Computed values

InGaPSb [R3m, no. 160] by GGA-PBEsol => electronic density of states near the Fermi level (within about 0.2 eV) 0.079 states/eV per atom
SnGe [Cm, no. 8] by HSE03 => electronic density of states near the Fermi level (within about 0.2 eV) 0.056 states/eV per atom
TiTaSnSe6 [P3m1, no. 156] by vdW-DF2 => electronic density of states near the Fermi level (within about 0.2 eV) 0.447 states/eV per atom
Ti2CoPb [F-43m, no. 216], lattice parameters set to Ti2CoAl values by WC => electronic density of states near the Fermi level (within about 0.2 eV) 0.610 states/eV per atom, Fermi velocity averaged over the Fermi surface 1.625 10⁵ m/s, spin polarization ratio near the Fermi energy -10.02 %, largest single-site spin moment (m_max) 1.078 μB
Rh3Zn2Sb [P-3m1] by HSE12s+SOC => electronic density of states near the Fermi level (within about 0.2 eV) 0.343 states/eV per atom
Fr2WOCl5 [I4mm], at 2 GPa by r²SCAN+SOC => electronic density of states near the Fermi level (within about 0.2 eV) 0.462 states/eV per atom
TaCu2Al [P4/mmm, no. 123] by GGA-PBEsol => electronic density of states near the Fermi level (within about 0.2 eV) 0.698 states/eV per atom, Fermi velocity averaged over the Fermi surface 3.540 10⁵ m/s, Voigt–Reuss–Hill shear modulus 71.66 GPa, aggregate Young's modulus Y (VRH) 188.2 GPa, elastic tensor component C11 227.7 GPa, elastic tensor component C12 135.8 GPa
MgNbSb [P4/nmm, no. 129] by MS-B86bl => electronic density of states near the Fermi level (within about 0.2 eV) 0.711 states/eV per atom